Simulation summary

amorphous indium gallium zinc oxide with an atomic ratio of In:Ga:Zn = 1:3:2, O atom (bonded to 1 In, 2 Ga and 1 Zn; 2.80 Å from the defect) at interstitial H (charge +1; as a hydroxyl; nearest metals Zn at 2.4 Å, Zn at 2.5 Å, Ga at 2.6 Å, Zn at 2.7 Å and In at 2.7 Å) by HSE06 on r2SCAN geometries (remark: such values missed their lab check; a learned potential made the glass) -> ¹⁷O NMR quadrupolar coupling parameter C_Q 2.68 MHz
ferroelectric LiNbO3, C on the Nb site by r²SCAN -> nearest-neighbour C–O distance, charge state +3 1.26 Å, off-center displacement of C (charge state +3) 1.17 Å, nearest-neighbour C–O distance, charge state -1 1.30 Å, off-center displacement of C (charge state -1) 1.00 Å
gaseous Cu(C14H28N3OS)2 (C14H28N3OS has SMILES CC(C)N(C(=O)N=C([S-])N(C(C)C)C(C)C)C(C)C), from the crystal with space group P-1, 1 formula unit per primitive cell by r2SCAN on an unrelaxed geometry taken from a crystal -> energy of the S = 3/2 state relative to the S = 1/2 state 353 kJ/mol
the gas-phase dissociation NHiPr → iPr + NH, parent molecule: isopropylaminyl radical by ωB97M-V//ωB97X-D3(BJ) (remark: not checked against measurements) -> dissociation energy at 0 K 3.32 eV
Ru(0001) with one hcp-bound O atom per four top-layer Ru atoms (2×2 periodicity), N atom (in C2H6N; bonded to 2 C, and to 2 Ru of the surface) of the adsorbed product of the step Hf(NMe2)4 → Hf(NMe2)3* + NMe2*, coverage 0.99 × 10¹⁴ cm⁻² by r2SCAN+rVV10 (remark: the product may have lower forms) -> shortest N-C bond distance 1.46 Å, d_max(N–C) 1.47 Å, min. N-Ru bond length (to surface) 2.09 Å, longest N–Ru bond length to the surface 2.11 Å, vertical distance above the highest heavy atom of the adsorbate-free surface 0.6 Å
diamond-cubic Ge, pair made of N on a lattice site and O in an interstitial position, energetically preferred configuration in each charge state by HSE06 -> lowest principal value of the force dipole tensor at defect charge q = +1, Fermi level at the top of the valence band (positive when it dilates the crystal) -9.8 eV, intermediate principal value of the elastic dipole tensor (positive = expansive) for charge state +1, Fermi level at the VBM -8.7 eV, largest elastic dipole eigenvalue at charge +1, Fermi energy at the valence-band maximum (positive if the lattice expands) 0.8 eV
LiYGa4 in P-6m2, No. 187, at the r2SCAN equilibrium geometry by HSE06 -> ρ₀λ product along a (constant mean free path approximation) 84.7 ×10⁻¹⁶ Ω m², c-axis ρ₀λ figure of merit in the constant-mean-free-path approximation 123 ×10⁻¹⁶ Ω m², ρ_0λ from the directionally averaged conductivity in the constant-mean-free-path approximation 94.5 ×10⁻¹⁶ Ω m²
InGaZnO4 (amorphous), Ga atom (bonded to 4 O; 2.48 Å from the defect) at interstitial H (charge -1; as a hydroxyl; nearest metals Zn at 2.4 Å, Ga at 2.5 Å, Ga at 2.5 Å, In at 2.7 Å and Zn at 3.2 Å) by r²SCAN (remark: such values missed their lab check; a learned potential made the glass; metals trap two of the electrons, and in HSE06 such forms are almost never as stable as charge +1; includes a lasting rearrangement of the glass) -> ⁷¹Ga C_Q 26.2 MHz, η_Q 0.32